Calculated properties

crystal; space group; system; method; remark; result
rhombohedral LAO; R-3c; phosphorus at the lanthanum position (P_La), chemical potentials referenced to the elemental phases; HSE06; "a hybrid suits this metal reservoir poorly; not checked against measurements"; "E_form (E_F at midgap) 7.44 eV; energetically most favorable charge state, Fermi level halfway between VBM and CBM 0.00 e; E_form at the VBM (q = +2) 2.65 eV; E_form at the VBM (q = 0) 7.44 eV"
ordered Mg0.75Cd0.25Te; P-43m; palladium at the magnesium position (Pd_Mg), chemically ordered alloy, elemental reservoirs (Δμ_i = 0 for all species); HSE06; "a hybrid suits this metal reservoir poorly; not checked against measurements"; "E_form (E_F at midgap) 2.54 eV; energetically most favorable charge state, Fermi level halfway between VBM and CBM -1 e; E_form at the VBM (q = +1) 2.27 eV; E_form at the VBM (q = 0) 2.67 eV; E_form at the VBM (q = -1) 3.92 eV; E_form at the VBM (q = -2) 6.33 eV"
ordered Mg0.5Zn0.5O; Pmc21; copper at an interstitial site (Cu_i), chemically ordered alloy, elemental reservoirs (Δμ_i = 0 for all species); r²SCAN with HSE06 band edges; "a lower state may be missing; not checked against measurements"; "E_form (E_F at midgap) 2.13 eV; energetically most favorable charge state, Fermi level halfway between VBM and CBM 1 e"
zircon-type ZrSiO4; -; rhenium at the zirconium position (Re_Zr), chemical potentials referenced to the elemental phases; HSE06; "a hybrid suits this metal reservoir poorly; not checked against measurements"; "E_form (E_F at midgap) 9.31 eV; energetically most favorable charge state, Fermi level halfway between VBM and CBM 0.00 e; E_form at the VBM (q = +3) 3.42 eV; E_form at the VBM (q = +2) 4.25 eV; E_form at the VBM (q = +1) 6.25 eV; E_form at the VBM (q = 0) 9.31 eV"
rhombohedral Bi2Se3; R-3m; Br on Se's site, on the 6c site with 3 Bi neighbours at a mean 2.85 Å, with the pure elements as reservoirs; r²SCAN+rVV10 with HSE06 band edges; not checked against measurements; "E_form (E_F at midgap) -0.51 eV; energetically most favorable charge state, Fermi level halfway between VBM and CBM 1 e"
ordered AlSb0.5As0.5; P-4m2; niobium at the aluminum position (Nb_Al), chemically ordered alloy, elemental reservoirs (Δμ_i = 0 for all species); r²SCAN+rVV10 with HSE06 band edges; not checked against measurements; "E_form (E_F at midgap) 2.06 eV; energetically most favorable charge state, Fermi level halfway between VBM and CBM 0.00 e"
ordered In0.25Al0.75As; P-43m; yttrium at the indium position (Y_In), chemically ordered alloy, elemental reservoirs (Δμ_i = 0 for all species); HSE06; "a hybrid suits this metal reservoir poorly; not checked against measurements"; "E_form (E_F at midgap) -0.85 eV; energetically most favorable charge state, Fermi level halfway between VBM and CBM 0.00 e; E_form at the VBM (q = 0) -0.85 eV"
CdI2-type hafnium disulphide; -; selenium at the sulfur position (Se_S), chemical potentials referenced to the elemental phases; r²SCAN+rVV10 with HSE06 band edges; not checked against measurements; "E_form (E_F at midgap) 0.41 eV; energetically most favorable charge state, Fermi level halfway between VBM and CBM 0.00 e"
ordered ZnSe0.25S0.75; P-43m; beryllium at the zinc position (Be_Zn), chemically ordered alloy, elemental reservoirs (Δμ_i = 0 for all species); HSE06; not checked against measurements; "E_form (E_F at midgap) -0.23 eV; energetically most favorable charge state, Fermi level halfway between VBM and CBM 0.00 e; E_form at the VBM (q = 0) -0.23 eV"
Si2CN4; Aea2; Bi on Si's site, with the pure elements as reservoirs; r²SCAN with HSE06 band edges; "not converged with the cell's size; not checked against measurements"; "E_form (E_F at midgap) 5.02 eV; energetically most favorable charge state, Fermi level halfway between VBM and CBM -1 e"
zincblende indium(III) antimonide; F-43m; beryllium at the indium position (Be_In), chemical potentials referenced to the elemental phases; rev-vdW-DF2 with HSE06 band edges; "an unsure finite-size correction; not checked against measurements"; "E_form (E_F at midgap) 0.54 eV; energetically most favorable charge state, Fermi level halfway between VBM and CBM -1 e"
monoclinic arsenic selenide; P21/c; rhodium at the arsenic position (Rh_As), Wyckoff 4e, CN = 3 (Se), ⟨d⟩ = 2.42 Å, μ = μ(pure element) for each species; HSE06; "a hybrid suits this metal reservoir poorly; not checked against measurements"; "E_form (E_F at midgap) 0.00 eV; energetically most favorable charge state, Fermi level halfway between VBM and CBM 0.00 e; E_form at the VBM (q = +2) -0.18 eV; E_form at the VBM (q = 0) 0.00 eV; E_form at the VBM (q = -1) 1.49 eV; E_form at the VBM (q = -2) 3.36 eV"
GaAl7N8; Cm; interstitial Pt, an ordered alloy, with the pure elements as reservoirs; r²SCAN with HSE06 band edges; "a lower state may be missing; not converged with the cell's size; not checked against measurements"; "E_form (E_F at midgap) 7.73 eV; energetically most favorable charge state, Fermi level halfway between VBM and CBM 0.00 e"
stibnite Sb2S3; Pnma; Hf on Sb's site, on the 4c site with 5 S neighbours at a mean 2.70 Å, with the pure elements as reservoirs; rev-vdW-DF2 with HSE06 band edges; not checked against measurements; "E_form (E_F at midgap) -3.20 eV; energetically most favorable charge state, Fermi level halfway between VBM and CBM 1 e"
ordered Ga0.5Al0.5Sb; P-4m2; boron at the antimony position (B_Sb), chemically ordered alloy, elemental reservoirs (Δμ_i = 0 for all species); HSE06; not checked against measurements; "E_form (E_F at midgap) 2.20 eV; energetically most favorable charge state, Fermi level halfway between VBM and CBM -2 e; E_form at the VBM (q = -2) 3.29 eV"
ordered Hf0.5Zr0.5O2; P21; rhenium at the hafnium position (Re_Hf), chemically ordered alloy, elemental reservoirs (Δμ_i = 0 for all species); r²SCAN with HSE06 band edges; not checked against measurements; "E_form (E_F at midgap) 7.66 eV; energetically most favorable charge state, Fermi level halfway between VBM and CBM 1 e"
C-type scandia; -; silicon at the oxygen position (Si_O), chemical potentials referenced to the elemental phases; r²SCAN with HSE06 band edges; "an unsure finite-size correction; not checked against measurements"; "E_form (E_F at midgap) 6.76 eV; energetically most favorable charge state, Fermi level halfway between VBM and CBM 4 e"
inverse spinel zinc orthostannate; P4122; carbon at an interstitial site (C_i), chemical potentials referenced to the elemental phases; r²SCAN with HSE06 band edges; "a lower state may be missing; an unsure finite-size correction; not checked against measurements"; "E_form (E_F at midgap) 1.57 eV; energetically most favorable charge state, Fermi level halfway between VBM and CBM 4 e"
luzonite Ga3AlAs4; P-43m; Sr on Ga's site, an ordered alloy, with the pure elements as reservoirs; rev-vdW-DF2 with HSE06 band edges; "not converged with the cell's size; not checked against measurements"; "E_form (E_F at midgap) 0.97 eV; energetically most favorable charge state, Fermi level halfway between VBM and CBM -1 e"
ordered AlSb0.75As0.25; P-43m; tellurium at the arsenic position (Te_As), chemically ordered alloy, elemental reservoirs (Δμ_i = 0 for all species); HSE06; not checked against measurements; "E_form (E_F at midgap) 0.27 eV; energetically most favorable charge state, Fermi level halfway between VBM and CBM 1 e; E_form at the VBM (q = +1) -0.44 eV"
trigonal Te; P3121; Sn on Te's site, with the pure elements as reservoirs; HSE06; "an unsure finite-size correction; not checked against measurements"; E_form (E_F at midgap) 0.31 eV
wurtzite indium(III) nitride; -; lead at the indium position (Pb_In), chemical potentials referenced to the elemental phases; r²SCAN with HSE06 band edges; "an unsure finite-size correction; not checked against measurements"; "E_form (E_F at midgap) 0.69 eV; energetically most favorable charge state, Fermi level halfway between VBM and CBM 1 e"
3R-molybdenum disulphide; R3m; cerium at the molybdenum position (Ce_Mo), chemical potentials referenced to the elemental phases; rev-vdW-DF2 with HSE06 band edges; not checked against measurements; "E_form (E_F at midgap) 0.42 eV; energetically most favorable charge state, Fermi level halfway between VBM and CBM -2 e"
cubic La2O3; Ia-3; Sn on La's site, on the 8a site with 6 O neighbours at a mean 2.45 Å, with the pure elements as reservoirs; HSE06; "a hybrid suits this metal reservoir poorly; not checked against measurements"; "E_form (E_F at midgap) 5.37 eV; energetically most favorable charge state, Fermi level halfway between VBM and CBM 1 e; E_form at the VBM (q = +1) 2.90 eV; E_form at the VBM (q = -1) 9.34 eV; E_form at the VBM (q = -3) 18.49 eV"